First-principles data

At the HSE level, the monoclinic C₅H₄N₂O₅Pb(011) surface (P2₁/c) (terminated by HO over CN (out of C₂H₅ON₂), CH₅ON (out of C₂H₅ON₂) and C, from the bulk band edges) shows an ionisation energy of 6.88 eV.

According to HSE, the rhombohedral GaF₃(11-20) surface (R-3c) (terminated by half a layer of F over half a layer of F and F, from the bulk band edges) has an ionisation energy of 13.56 eV.

According to HSE, the double perovskite NaNd₂IrO₆(010) surface (terminated by O over O, from the bulk band edges) (remark: 4f levels left out) has an ionisation energy of 5.67 eV.

According to HSE, the (010) surface of CdZnSe2 (Pmn21) (ending in CdSe over CdSe, from the bulk band edges) has an ionisation energy of 6.13 eV.